crystal, system, functional, remark, result
zinc blende GaN with Mg on 16.7% of the cation sites and Hf on 16.7% of the cation sites, "stress-free, one quasi-random Ga32Mg8Hf8N48 cell", r²SCAN+rVV10, -, volume per cation site 24.28 Å³
undoped tetragonal Hf0.5Zr0.5O2 (P42/nmc) with charge-uncompensated vacancies on 1.56% of O sites, "stress-free, one quasi-random Hf16Zr16O63 cell", r²SCAN+rVV10, -, volume per cation site 33.20 Å³
"polar orthorhombic HfO2 whose cation sites are 6.25% Gd and 6.25% Sc, with 3.12% of the O sites vacant to compensate", "stress-free, one quasi-random Hf28Gd2Sc2O62 cell, uniform polarization reversal with the polar and spacer layers swapping roles", r²SCAN+rVV10, 4f levels left out, volume per cation site (at the transition state) 33.42 Å³; calculated band gap (at the transition state) 4.56 eV
polar orthorhombic (Pca21) ZrO2 with Ce on 6.25% of the cation sites, "(001) film at -2% biaxial strain, one quasi-random Zr30Ce2O64 cell, uniform polarization reversal with oxygen crossing the cation planes, through Pbcm", r²SCAN+rVV10, -, volume per cation site (at the transition state) 33.15 Å³; calculated band gap (at the transition state) 2.37 eV
"polar orthorhombic (Pca21) ZrO2 with Al on 3.12% of the cation sites, Sc on 3.12% of the cation sites and compensating vacancies on 1.56% of the O sites", "stress-free, one quasi-random Zr30AlScO63 cell, lowest unconstrained path found for polarization reversal in 32 formula units", r²SCAN+rVV10, -, volume per cation site (at the transition state) 33.81 Å³; calculated band gap (at the transition state) 4.06 eV
polar orthorhombic (Pca21) HfO2 with Sn on 18.8% of the cation sites, "stress-free, one quasi-random Hf26Sn6O64 cell, uniform polarization reversal with the polar and spacer layers swapping roles", r²SCAN+rVV10, -, volume per cation site (at the transition state) 34.85 Å³; calculated band gap (at the transition state) 4.51 eV
polar orthorhombic (Pca21) ZrO2 with Ge on 6.25% of the cation sites, "clamped to the polar phase's (001) plane at +2% biaxial strain, in its own lowest orientation, one quasi-random Zr30Ge2O64 cell", r²SCAN+rVV10, -, volume per cation site 34.62 Å³; mean in-plane stress (positive if tensile) 5.1 GPa
Mg-doped polar orthorhombic HfO2 (Pca2₁) with Mg on 3.12% of cation sites and charge-compensating vacancies on 1.56% of O sites, "clamped to the polar phase's (111) plane at +1% biaxial strain, in its own lowest orientation, one quasi-random Hf31MgO63 cell", r²SCAN+rVV10, -, volume per cation site 33.51 Å³; mean in-plane stress (positive if tensile) 4.0 GPa
Mg-doped polar orthorhombic ZrO2 (Pca2₁) with Mg on 3.12% of cation sites and charge-compensating vacancies on 1.56% of O sites, "(111) film at +1% biaxial strain, one quasi-random Zr31MgO63 cell, uniform polarization reversal through the tetragonal structure", r²SCAN+rVV10, -, volume per cation site (at the transition state) 34.12 Å³; calculated band gap (at the transition state) 4.37 eV
Ca-doped polar orthorhombic HfO2 (Pca2₁) with Ca on 3.12% of cation sites and charge-compensating vacancies on 1.56% of O sites, "clamped to the polar phase's (111) plane at 0% biaxial strain, in its own lowest orientation, one quasi-random Hf31CaO63 cell", r²SCAN+rVV10, -, volume per cation site 33.29 Å³; mean in-plane stress (positive if tensile) 0.2 GPa
wurtzite AlN with an Y cation site fraction of 25% and every dopant column along c fully occupied, "stress-free, Al36Y12N48 cell, lowest unconstrained path found for polarization reversal in 48 formula units", r²SCAN+rVV10, -, volume per cation site (at the transition state) 24.29 Å³; c/a ratio (at the transition state) 1.567; calculated band gap (at the transition state) 3.12 eV
La-doped polar orthorhombic HfO2 (Pca2₁) with La on 6.25% of cation sites and charge-compensating vacancies on 1.56% of O sites, "stress-free, one quasi-random Hf30La2O63 cell", r²SCAN+rVV10, -, volume per cation site 33.78 Å³; mean polar displacement of the anions from their fluorite sites 0.277 Å
wurtzite AlN with Ca on 33.3% of the cation sites and V on 16.7% of the cation sites, "stress-free, one quasi-random Al24Ca16V8N48 cell", r²SCAN+rVV10, -, volume per cation site 25.48 Å³; c/a ratio 1.606; mean internal parameter u 0.3893
wurtzite Al0.75Sc0.25N co-doped with Ca (2.08% of cation sites) and Zr (2.08% of cation sites), "stress-free, one quasi-random Al34Sc12ZrCaN48 cell, uniform polarization reversal through the layered hexagonal structure", r²SCAN+rVV10, -, volume per cation site (at the transition state) 21.83 Å³; c/a ratio (at the transition state) 1.287; calculated band gap (at the transition state) 2.29 eV
noncentrosymmetric orthorhombic Pca2₁ polymorph of Hf0.5Zr0.5O2, "stress-free, one quasi-random Hf16Zr16O64 cell", r²SCAN+rVV10, -, volume per cation site 33.49 Å³; mean polar displacement of the anions from their fluorite sites 0.288 Å
layered hexagonal GaN (layers constrained to be planar) co-doped with 4.17% Mg on the cation sublattice and 4.17% O on the anion sublattice, "stress-free, one quasi-random Ga46Mg2N46O2 cell", r²SCAN+rVV10, -, volume per cation site 22.21 Å³; c/a ratio 1.414
wurtzite AlN co-doped with Mg (25% of cation sites) and Ta (12.5% of cation sites), "(0001) film at -1% biaxial strain, one quasi-random Al30Mg12Ta6N48 cell", r²SCAN+rVV10, -, volume per cation site 22.39 Å³; c/a ratio 1.600; mean internal parameter u 0.3825; mean in-plane stress (positive if tensile) -3.5 GPa
"(Y, Ga)-codoped ZrO2 in the antipolar Pbca structure (6.25% and 6.25% cation substitution, respectively, with compensating vacancies at 3.12% of O sites)", "stress-free, one quasi-random Zr28Y2Ga2O62 cell", r²SCAN+rVV10, -, volume per cation site 33.70 Å³
wurtzite-type Al0.75Sc0.25N with gallium substituted on 8.33% of the cation sites, "(0001) film at -3% biaxial strain, one quasi-random Al32Sc12Ga4N48 cell", r²SCAN+rVV10, -, volume per cation site 21.87 Å³; c/a ratio 1.652; mean internal parameter u 0.3771; mean in-plane stress (positive if tensile) -11.6 GPa
polar Pca2₁ phase of HfO2 with 6.25 cat.% Ti, "(001) film at -1% biaxial strain, one quasi-random Hf30Ti2O64 cell, uniform polarization reversal with oxygen crossing the cation planes, through Pbcm", r²SCAN+rVV10, -, volume per cation site (at the transition state) 31.89 Å³; calculated band gap (at the transition state) 3.51 eV
wurtzite Al0.75Sc0.25N with 4.17% of the anions replaced by As, "stress-free, one quasi-random Al36Sc12N46As2 cell", r²SCAN+rVV10, -, volume per cation site 23.15 Å³; c/a ratio 1.549; mean internal parameter u 0.3919
Gd/Nb co-doped tetragonal HfO2 (P42/nmc) with 6.25% Gd and 6.25% Nb on the cation sites, "stress-free, one quasi-random Hf28Gd2Nb2O64 cell", r²SCAN+rVV10, "the tetragonal cell is distorted, and is tetragonal only on average", volume per cation site 33.47 Å³
wurtzite AlN co-doped with Sr (4.17% of cation sites) and Sn (4.17% of cation sites), "stress-free, one quasi-random Al44Sr2Sn2N48 cell", r²SCAN+rVV10, -, volume per cation site 21.74 Å³; c/a ratio 1.600; mean internal parameter u 0.3825
wurtzite GaN co-doped with Zn (16.7% of cation sites) and Ti (16.7% of cation sites), "(0001) film at 0% biaxial strain, one quasi-random Ga32Zn8Ti8N48 cell", r²SCAN+rVV10, -, volume per cation site 23.11 Å³; c/a ratio 1.615; mean internal parameter u 0.3787; mean in-plane stress (positive if tensile) 0.0 GPa